Calculated properties

Calculations on the reaction cyclo[CH2CH2CH2CH2CHCH]* → cyclo[CH2CH2CH2CHCHCH]* + H* on Al-terminated γ-TiAl(110) with harmonic transition-state theory on RPBE//rev-vdW-DF2 yield a log10 of the reverse rate coefficient in s⁻¹ per surface site at 300 °C, for unit coverages of the reacting species of 2.7 and a log₁₀ of the surface reaction probability per collision from the gas phase at 300 °C of -16.5.

With r2SCAN-D4//ωB97X-D3(BJ), we obtain for the reactant complex of the gas-phase abstraction Ru(PhEt)(chd) + H → Ru(cyclo[C(CH2CH2)CHCHCHCHCH])(chd) + H2 (doublet; PhEt: ethylbenzene, chd: 1,3-cyclohexadiene) (remark: not checked against measurements) an enthalpy at 298 K with respect to the infinitely separated reactants of 0.5 kJ/mol.